Simulation summary

Calculations on C₁₀H₁₀FN₂O₂V (C2/c) with r²SCAN+rVV10 yield an electron effective mass of 33.00 electron masses.
Calculations on (NH₄)₃P₃O₆N₃H₃·H₂O (P2₁) with r²SCAN+rVV10 yield an electron effective mass of 0.53 electron masses.
Calculations on Tl₂TiI₄Cl₂ (C2/m) with r²SCAN+rVV10 yield an electron effective mass of 1.50 electron masses.
With r²SCAN+rVV10, we obtain for C19H24N4O2 (P1) an electron effective mass of 2.60 electron masses.
Calculations on Ba₃YFe₂O₉ (P3m1) with r²SCAN+U yield an electron effective mass of 8.00 electron masses.
Calculations on Sr₂YCu₂MnO₇ (Ima2) with r²SCAN+U yield an electron effective mass of 1.00 electron masses.
Calculations on YSBr (Pmmn) with r²SCAN+rVV10 yield an electron effective mass of 0.93 electron masses.
With r²SCAN, we obtain for Li₂ZnW₂O₈ (P1̄) an electron effective mass of 2.40 electron masses.
With r²SCAN+U, we obtain for KFe(SO4)2 (P-3) an electron effective mass of 13.00 electron masses.
With r²SCAN, we obtain for K2OsO2Cl4 (I4/mmm) an electron effective mass of 9.60 electron masses.
Calculations on Gd₄NCl₅ (C2/m) with r²SCAN yield an electron effective mass of 0.32 electron masses.
Calculations on BaBeBr₄ (Pnna) with r²SCAN+rVV10 yield an electron effective mass of 1.30 electron masses.
Calculations on CoPdP₂O₇ (C2) with r²SCAN+U yield an electron effective mass of 2.50 electron masses.
With r²SCAN+rVV10, we obtain for RbLi₂IBr₂ (P2₁/m) an electron effective mass of 0.38 electron masses.
With r²SCAN+U, we obtain for Bi₃Mn₂O₇ (P2₁) an electron effective mass of 1.30 electron masses.
Calculations on NaCa₂YCl₈ (P2/m) with r²SCAN+rVV10 yield an electron effective mass of 3.30 electron masses.
With r²SCAN, we obtain for ScFe₂Ge₂ (Pbcm) an electron effective mass of 2.00 electron masses.
Calculations on C₁₈H₂₆Mo₄N₆O₁₄ (P1̄) with r²SCAN+rVV10 yield an electron effective mass of 3.50 electron masses.
With r²SCAN+rVV10, we obtain for LiBa2AsO (P21/m) an electron effective mass of 0.53 electron masses.
With r²SCAN+U+rVV10, we obtain for WTeCl₉ (P1̄) an electron effective mass of 6.60 electron masses.
With r²SCAN+U, we obtain for Fe2OF3 (Pmn21) an electron effective mass of 19.00 electron masses.
Calculations on PuVO₃ (P1̄) with r²SCAN+U yield an electron effective mass of 12.00 electron masses.
With r²SCAN+U+rVV10, we obtain for Na2TlMnCl8 (P-1) an electron effective mass of 19.00 electron masses.
With r²SCAN+rVV10, we obtain for TlBr3 (R-3) an electron effective mass of 0.42 electron masses.